At the GGA-PBE level, a SrCd2Sb2(11-20) slab (No. 164) (film thickness 7.2 Å) shows a mean distance to the closest neighbouring atom of 2.971 Å, a distance between the top and bottom atomic planes of the slab of 5.244 Å and a closest atom–atom distance of 2.877 Å.

According to Stillinger-Weber (force field), Hg2Zn3S5 (R3m) has a lowest q = 0 optical phonon frequency ν_opt (minus sign if imaginary) of 38.77 cm-1.

According to PET-OMat-S (machine-learned potential), an AgCoAl(100) slab (No. 107) (film thickness 4.3 Å) has a surface energy σ of 1.49 J/m2.

According to DFT-LDA, A7 phosphorus has a mean density of states in a window of roughly ±0.4 eV centred on E_F of 0.227 states/eV per atom and a Poisson's ratio (Hill) of 0.104. Experiment gives P (white, I-43m) a Poisson's ratio of 0.335.

According to PET-OMat-S (machine-learned potential), the (010) surface of lithium tantalate (LiTaO3) (No. 63) (film thickness 11.3 Å) has a surface energy σ of 2.70 J/m2.

According to GGA-PBEsol, ordered Hg0.75Zn0.25Se0.5Te0.5 (No. 8) has a polycrystalline shear modulus in the Voigt-Reuss-Hill approximation of 15.94 GPa, a polycrystalline Young's modulus (Hill) of 43.07 GPa, a Poisson's ratio (Hill) of 0.351, a speed of sound (longitudinal, polycrystalline) of 3.035 km/s, a transverse elastic wave velocity in the polycrystal of 1.456 km/s and an elastic Debye temperature θ_D of 157.2 K.

According to GGA-PBE, an ordered Ga0.6Al0.4As0.2Sb0.8(100) slab (No. 44) (film thickness 4.3 Å) has an ionization potential of 4.95 eV.

According to GGA-PBEsol, a zinc blende boron antimonide(110) slab (film thickness 7.5 Å) has an electron affinity of 4.61 eV.

According to GGA-PBEsol, a half-Heusler MgCuSn(110) slab (film thickness 6.5 Å) has a surface energy σ of 1.03 J/m2.

At the PBE+D3(BJ) level, a two-dimensional (2D) nanosheet of niobium diselenide (NbSe2) (No. 194) (2L) shows a cleaving energy of 0.59 J/m2.

At the GGA-PBEsol level, PdNiSi2 (No. 99) shows a theoretical E_g of 0.00 eV.

According to GGA-PBEsol, a Li2Mg(100) slab (No. 63) (film thickness 4.9 Å) has an E_vac − E_F of 2.77 eV.

At the HSE06@PBE level, cadmium-site magnesium (Mg_Cd) (site 1 of 2) in Cd2ZnS3 (No. 156) (1 of 8 replaced) shows a theoretical widest band gap in the vicinity of the Fermi level of 2.269 eV and a theoretical HOMO-LUMO gap of 2.269 eV.

At the r2SCAN meta-GGA level, vanadium-site chromium (Cr_V) in V2CoNiSi2 (No. 115) (1 of 8 replaced) shows a mean density of states in a window of roughly ±0.4 eV centred on E_F of 0.484 states/eV per atom, a spin polarization near the Fermi level of 63.43 %, a net spin magnetic moment per cell of 4.954 μB and a maximum atom-resolved spin moment of 3.092 μB.

According to SevenNet-0 (machine-learned potential), ordered ScTa0.5Nb0.5O4 (No. 3) has a ΔE_f of -3.15 eV/atom.

At the GGA-PBEsol level, boron-site aluminum (Al_B) in hexagonal rhenium diboride (1 of 16 replaced) shows an a-axis length of 2.935 Å, a unit-cell parameter c of 7.572 Å, an avg. dopant–NN distance (3 neighbors) of 2.029 Å and a relative change in volume per atom of 4.243 %.